First-principles data

Formula  System  Functional  Remark  Result
Mo(110), with half a layer of O in threefold hollows (2×1)  O atom (bonded to C; O-C 1.13 Å) of intact adsorbed Mo(CO)6, coverage 0.89 per nm²  RPBE ΔSCF on r2SCAN+rVV10 geometries  not checked against measurements; at best metastable, as a reacted form is lower  O 1s XPS chemical shift (work function of the adsorbate-free surface added) from O bound to C in gas-phase molybdenum hexacarbonyl -1.66 eV
Ga-Zn-O in the amorphous phase (Ga:Zn at. ratio 2:1)  O atom (neighbours Ga at 1.84 Å (which has 4 O), Ga at 1.87 Å (5 O), Zn at 2.08 Å (4 O), Zn at 2.17 Å (5 O); 2.47 Å from the defect) at an O vacancy (charge +2; the missing O was bonded to 3 Ga; nearest metals Ga at 2.4 Å, Ga at 2.5 Å, Ga at 2.6 Å, Ga at 2.8 Å and Zn at 3.0 Å)  LAK ΔSCF on r2SCAN geometries  not checked against measurements; a learned potential made the glass; includes a lasting rearrangement of the glass; without the cell's charged background, about 0.2 eV higher per unit of positive charge  ΔE_B(O 1s) with respect to the pristine-film O average 0.00 eV